DFT results

DFT (PBEsol) gives hexagonal titanium monoaluminide (TiAl) (P-6m2) (-2% biaxial strain in the (0001) plane) a computed VBM–CBM gap of 0.0 eV. In experiments on unstrained TiAl (phase not stated), the band gap is 0 eV (metallic, no gap). hybrid DFT (HSE06) gives monoclinic ZrSc₂CaO₆ (P2₁/c) a computed VBM–CBM gap of 4.9 eV.